Computed values

Formula & Space group & Case & Functional & Result \\
\hline
cubic zinc(II) selenide & - & Bi-for-Zn substitution ($\mathrm{Bi_{Zn}}$) & HSE06 & d$_{min}$(Bi–Se), q = +1 2.75 angstrom; bismuth displacement from the lattice site in the +1 charge state 0.13 angstrom; d$_{min}$(Bi–Se), q = 0 2.74 angstrom; bismuth displacement from the lattice site in the 0 charge state 0.86 angstrom \\
wurtzite CdSe & P63mc & Bi on Cd's site & HSE06 & d$_{min}$(Bi–Se), q = +1 2.78 angstrom; bismuth displacement from the lattice site in the +1 charge state 0.02 angstrom \\